Simulation summary

When the (11-20) face of trigonal C1 Hf2 N4 (P-3m1) (slab thickness = 7.0 Å) is calculated with HISS+SOC, the electron affinity is 2.44 eV.
We ran DFT-r2SCAN on the (100) face of tetragonal As4 Be1 Sn2 Zn1 (I-4) (slab thickness = 5.7 Å) and found that its electron affinity is 4.12 eV.
When a neutral vacant O site (Vac_O) (site 2 of 3) in monoclinic Ca1 Nb1 O6 Sr2 (P2_1/c) (40-atom simulation cell) is calculated with HISS, the density of states within about 0.4 eV of the Fermi level is 0.502 states/eV per atom.
When the (110) face of cubic Co1 Hf1 Ru1 Sc1 (F-43m) (slab thickness = 6.7 Å) is calculated with HISS+SOC, the calculated band gap is 0.00 eV.
We ran HSEsol on tetragonal Ag1 In1 Y4 (P4/mmm) and found that its density of states within about 0.4 eV of the Fermi level is 0.954 states/eV per atom.
When a neutral vacant Ti site (Vac_Ti) (site 1 of 2) in trigonal ordered Hf0.2Ti0.8S2 (P-3m1) (relative to the pure elements, supercell of 45 atoms) is calculated with rev-vdW-DF2 (remark: doubtful: it includes the strain energy of another functional's geometry), the formation energy is 6.08 eV.
When the (001) face of cubic As1 Cr1 Se1 (P2_13) (slab thickness = 6.0 Å) is calculated with MACE-MPA-0 (machine-learned potential) (remark: doubtful), the surface energy is 0.23 J/m².
When an As atom occupying a Se lattice site (As_Se) in tetragonal Be1 Cu2 Se4 Si1 (I-42m) (5% As-doped) is calculated with DFT-HSE06, the calculated widest gap near the Fermi level is 0.826 eV, the calculated gap between filled and empty levels is 0.645 eV, the net spin moment of the cell is 1 μB and the largest spin moment on one atom is 0.217 μB.